crystal; symmetry; system; theory; remark; result; measured
Mo2Ga3; P4/m; -; GGA-PBEsol; -; E_f -0.05 eV/atom; -
Al2SeS; -; free-standing 2D crystal; WC; doubtful; E_vac − E_VBM 6.02 eV; -
Al3GaSe4; I422; P = 3 GPa; r2SCAN meta-GGA; -; electronic density of states near the Fermi level (within about 0.2 eV) 0.056 states/eV per atom; -
Sr2HfTiO6; P4/m; +1.5% isotropic strain within the (001) plane; GGA-PBE; -; "cell length a 5.752 Å; unit-cell parameter c 4.050 Å; density 6.166 g/cc; avg. NN distance rNN 2.147 Å; distance from hafnium to the closest atom in its first coordination shell 2.025 Å; maximum first-shell bond length around hafnium 2.098 Å"; -
LaYCr2O6; R3; uniaxially strained by -1% along [0001]; MACE-MPA-0 (machine-learned potential); -; "strain energy per atom 0.631 meV per atom; uniaxial stress (+ tensile, − compressive) -1.704 GPa"; -
WMoO4; Cmmm; uniaxially strained by -0.75% along [010]; r2SCAN meta-GGA; -; "DOS at EF 0.287 states/eV per atom; strain energy per atom 1.314 meV per atom; uniaxial stress (+ tensile, − compressive) -4.965 GPa"; -
Chevrel-phase Mo6InSe8; R-3; -; GGA-PBEsol; -; "cell length a 9.431 Å; unit-cell parameter c 11.92 Å; density 7.173 g/cc; avg. NN distance rNN 2.548 Å; distance from selenium to the closest atom in its first coordination shell 2.499 Å; maximum first-shell bond length around selenium 2.690 Å"; -
δ-NbN; -; -; MS2; -; "electronic density of states near the Fermi level (within about 0.2 eV) 0.413 states/eV per atom; ⟨vF⟩ 9.226 10⁵ m/s"; -
WReSe4; P-6m2; -; GGA-PBE; doubtful: it includes the strain energy of another functional's geometry; E_f -0.28 eV/atom; -
SrMgOS; R3m; -; GGA-PBE; -; volume per atom 18.1 Å³ per atom; -
LaLuSc2O6; R3; -; MACE-MPA-0 (machine-learned potential); -; lowest zone-center optical phonon frequency (negative if imaginary) 76.73 cm^-1; -
GaAl2B3N6; Amm2; -; r2SCAN+D3(BJ); -; theoretical minimum vertical band gap 3.559 eV; -
MnSe; P6_3/mmc; P = 8 GPa; GGA-PBEsol; not the ground state; magnetization M 1.53 Bohr magnetons per atom; -
NaTaS3; C2/m; P = 2 GPa; r2SCAN meta-GGA; -; H − H(R3m) -185.6 meV per atom; -
TiPtSe4; P2/m; -; rev-vdW-DF2; -; electronic density of states near the Fermi level (within about 0.2 eV) 0.258 states/eV per atom; -
InAlN2; P3m1; P = 20 GPa; HSE06@PBE; -; theoretical VBM–CBM gap 2.38 eV; Al0.5In0.5N (alloy, wurtzite, P63mc): optical gap 2.56 eV (film, sputtered on sapphire, degenerate n-type 10^20-10^21 cm-3, Burstein-Moss shifted)
Ga2AsN; Cm; -; revTPSS; doubtful: it includes the strain energy of another functional's geometry; E_f -0.23 eV/atom; -
In3Ga2AlP6; Cm; uniaxially strained by +1% along [100]; r2SCAN meta-GGA; -; theoretical VBM–CBM gap 1.35 eV; -
Co2NiSi6; I4/mmm; +2% biaxial strain in the (001) plane; GGA-PBEsol; -; volume per atom 12.8 Å³ per atom; -
Sr3ZrHf2O9; P4/mmm; +1.5% isotropic strain within the (001) plane; PBE0@PBE; -; theoretical VBM–CBM gap 6.00 eV; -
SiSn; P63mc; -; GFN1-xTB (tight binding); -; "shear modulus (VRH average) 22.95 GPa; isotropic Young's modulus in the Voigt–Reuss–Hill (VRH) scheme 61.44 GPa; relative energy E_rel (reference: Pmma structure) 182.8 meV per atom; Poisson's ratio (Voigt–Reuss–Hill average) 0.338; Vickers hardness predicted by an empirical model 3.466 GPa; polycrystalline longitudinal elastic wave velocity vl 4.602 km/s"; -
cubic InP; F-43m; -; GW (G0W0@LDA); -; theoretical VBM–CBM gap 1.00 eV; band gap 1.35 eV (cubic (-43m))
MnIn2TiO6; P-6m2; uniaxial strain ∥ [11-20]: -3%, transverse dimensions constant; DFT-LDA; -; theoretical VBM–CBM gap 0.00 eV; -
CrFeBr6; -; free-standing 2D crystal, strained +0.8% along both in-plane axes; GGA-PBE; not the ground state; magnetization M 1.00 Bohr magnetons per atom; -
In2Al2PSb3; Pmm2; -; GGA-PBE; doubtful: the gap is so narrow that the bands may be inverted; hole eff. mass (directional harmonic avg.) 0.063 m_0; -
NaAlTe2; I4/mcm; -; GGA-PBEsol; doubtful; hole eff. mass (directional harmonic avg.) 0.477 m_0; -
Ga6TeSe3S2; -; free-standing 2D crystal; GGA-PBE; doubtful; conduction band minimum below the vacuum level 4.16 eV; -
KZnMnF6; Imma; -; PBE+U; -; "cell length a 7.208 Å; cell length b 7.786 Å; unit-cell parameter c 10.23 Å"; -
MgZnSSe; P3m1; +1.2% isotropic strain within the (0001) plane; GGA-PBEsol; -; theoretical minimum vertical band gap 1.884 eV; -
Sn2GeSiO8; Cmm2; -3.6% biaxial strain in the (010) plane, other dimensions held; GGA-PBEsol; -; average electron effective mass 0.29 m_0; -
Cs4As3Cl3; Cm; -1% biaxial strain in the (001) plane; r2SCAN meta-GGA; -; maximum first-shell bond length around chlorine 3.603 Å; -
RuFeCS; Pmn2_1; -; HSE06 hybrid DFT; -; magnetization M 0.59 Bohr magnetons per atom; -